Calculated properties

the Hf-Zr-Rh compound Hf<sub>3</sub>ZrRh<sub>2</sub> (space group P4/mmm) was studied in DFT-r2SCAN, where its average QTAIM atomic volume of Hf equals 16.8 Å^3, its average QTAIM atomic volume of Zr equals 19.5 Å^3 and its average QTAIM atomic volume of Rh equals 21.7 Å^3.